Computed values

β-Si3N4(0001) with 6.0 NH2 and 6.0 NH per nm², band of the symmetric N-H stretch of NH2 bonded to Hf (3 modes per cell) at the reacting site after the step N-HfCl(NH2)2* + NH3 → N-Hf(NH2)3* + HCl (earlier: HfCl4 binds at N-H and loses Cl as HCl, then NH3 replaces the grafted group's Cl with NH2, releasing HCl (twice)), 1.5 nm² cell by r2SCAN+rVV10 (remark: the product may have lower forms) → average length of the stretching bonds 1.014 Å, Cartesian IFC between the bonded atoms in the bond direction 41.3 eV/Å²
hydroxylated α-Al2O3(0001) slab bearing 15.3 bridging OH per square nanometer of surface, band of the antisymmetric C-H stretch of CH3 bonded to Si (the lower in wavenumber of 2 such; 2 modes per cell) at the reacting site after the step O-H* + O-SiMe2(NMe2)* → (O)2SiMe2* + HNMe2 (earlier: SiMe2(NMe2)2 binds at O-H and loses NMe2 as HNMe2), lateral cell size 1.4 nm² by DFT (PBEsol) (remark: the product may have lower forms) → average length of the stretching bonds 1.105 Å
α-cristobalite SiO2(101) surface with 4.9 single silanol groups per nm², band of the Si-O stretch of OH bonded to Si (the higher in wavenumber of 2 such; one mode per cell) at the reacting site after the step O-Ru(C5H5)(CO)2* + H2O → O-Ru(OH)(CO)2* + CpH (earlier: RuCpEt(CO)2 binds at O-H and loses Et as C2H6), lateral cell size 1.6 nm² by DFT (PBEsol) (remark: the product may have lower forms) → average length of the stretching bonds 1.623 Å
bare Ge(100), with buckled dimers (p(2×2)), band of the antisymmetric C-H stretch of CH3 bonded to N (the higher in wavenumber of 2 such; 11 modes per cell) at the reacting site after the step Hf(NMe2)4 → Hf(NMe2)3* + NMe2*, 1.3 nm² cell by DFT (PBEsol) (remark: another conformer than in r2SCAN+rVV10; the product may have lower forms) → average length of the stretching bonds 1.108 Å
H-saturated Si(100)-2×1 (two H per dimer, one on each Si), band of the symmetric C-H stretch of CH3 bonded to C (6 modes per cell) at the reacting site after the step Si-H* + Mo(NtBu)2(NMe2)2 → Si-Mo(NtBu)2(NMe2)* + HNMe2, lateral cell size 1.2 nm² by rev-vdW-DF2 (remark: the product may have lower forms) → average length of the stretching bonds 1.102 Å
bare (010) surface of β-Ga2O3, band of the Ga-O stretch of O bonded to Ga and Mo (one mode per cell) at the reacting site after the step MoO2Cl2 → MoO2Cl* + Cl*, lateral cell size 1.4 nm² by r2SCAN+rVV10 (remark: other bonds also changed, which the equation doesn't show; the product may have lower forms) → average length of the stretching bonds 1.891 Å, Cartesian IFC between the bonded atoms in the bond direction 8.1 eV/Å²
hydroxylated monoclinic HfO2(-111) with terminal and bridging OH densities of 2.3 and 2.3 nm⁻² respectively, band of the Hf-O stretch of OH bonded to Hf (3 modes per cell), lateral cell size 1.3 nm² by DFT (PBEsol) → average length of the stretching bonds 2.049 Å
InGaZnO4 (amorphous, surface OH: 6.9 nm⁻²), band of the W-F stretch of F bonded to W (the higher in wavenumber of 2 such; one mode per cell) at the reacting site before the step O-H* + O-WF5* → (O)2WF4* + HF (earlier: WF6 binds at O-H and loses F as HF), lateral cell size 1.2 nm² by r2SCAN+rVV10 (remark: one small patch, and a learned potential made the glass) → average length of the stretching bonds 1.864 Å, Cartesian IFC between the bonded atoms in the bond direction 24.4 eV/Å²
bare Ru(0001), band of the antisymmetric W-F stretch of F bonded to Ru and W (the higher in wavenumber of 2 such; one mode per cell) at the reacting site before the step WF5* → WF4* + F* (earlier: WF6 dissociates at its bond to F), 1.0 nm² cell by DFT (PBEsol) → average length of the stretching bonds 1.983 Å
clean Si0.5Ge0.5(001)(2×1), band of the Si-H stretch of SiH3 bonded to Si (the lower in wavenumber of 2 such; one mode per cell) at the reacting site after the step Si2H6(g) → Si2H5* + H* (at the two atoms of one dimer (bare Si and bare Si)), lateral cell size 2.5 nm² by rev-vdW-DF2 (remark: the product may have lower forms) → average length of the stretching bonds 1.503 Å
bare monoclinic ZrO2 (-111) slab, band of the symmetric Hf-O stretch of O bonded to Hf and two Zr (mixed with the skeletal bend at Zr bonded to seven O; one mode per cell) at the reacting site after the step HfCl3* → HfCl2* + Cl* (earlier: HfCl4 dissociates at its bond to Cl), lateral cell size 1.3 nm² by DFT (PBEsol) (remark: the product may have lower forms) → average length of the stretching bonds 2.001 Å
(110) face of zinc-blende ZnS covered with one H2S per outermost zinc atom, with one in three molecules dissociated into SH and H, band of the Mo-Cl stretch of Cl bonded to Mo (mixed with the skeletal bend at Mo bonded to Cl, two O and S; one mode per cell) at the reacting site after the step S-H* + MoO2Cl2 → S-MoO2Cl* + HCl, lateral cell size 1.2 nm² by r2SCAN+rVV10 (remark: the product may have lower forms) → average length of the stretching bonds 2.270 Å, Cartesian IFC between the bonded atoms in the bond direction 14.9 eV/Å²